Calculated properties

monoclinic ordered Hf0.5Ti0.5O2 [P2_1/c] by LDA → energy relative to the Pc phase 48.50 meV atom⁻¹
monoclinic ordered Hf0.5Zr0.5O2 [P2_1/c] by WC (remark: doubtful: it includes the strain energy of another functional's geometry) → energy relative to the Pc phase 49.06 meV atom⁻¹
MgZnO2 [R-3m] by r2SCAN (remark: doubtful: it includes the strain energy of another functional's geometry) → energy relative to the Pc phase -2.16 meV atom⁻¹
fergusonite lutetium tantalate [C2/c] by PBE → energy relative to the Pc phase -19.77 meV atom⁻¹
orthorhombic VNbO4 [Cmmm] by SevenNet-0 (machine-learned potential) → energy relative to the Pc phase 11.27 meV atom⁻¹